Computed values

a 2-atom W cluster on bare RuAl(110), lowest flat-lying form by PBEsol → shortest W-W distance within the cluster 2.76 Å, shortest distance to a surface Ru atom 2.35 Å, net Bader charge on the cluster 0.00 e, net Hirshfeld spin moment on the cluster 0.0 μB, adhesion energy against the free cluster frozen in this shape (positive if bound) 11.76 eV
graphene with an adsorbed W_2 cluster, minimum-energy piled-up or vertical arrangement by r2SCAN+rVV10 → shortest W-W distance within the cluster 2.14 Å, shortest distance to a surface C atom 2.39 Å, net Bader charge on the cluster 0.42 e, net Hirshfeld spin moment on the cluster 0.6 μB, adhesion energy against the free cluster frozen in this shape (positive if bound) 1.13 eV
W_3 adsorbed on pristine rutile TiO₂(110), most stable isomer lying flat on the surface by r2SCAN+rVV10 (remark: depends on the slab's thickness) → shortest W-W distance within the cluster 2.38 Å, shortest distance to a surface O atom 1.97 Å, net Bader charge on the cluster 1.81 e, net Hirshfeld spin moment on the cluster 0.4 μB, adhesion energy against the free cluster frozen in this shape (positive if bound) 7.97 eV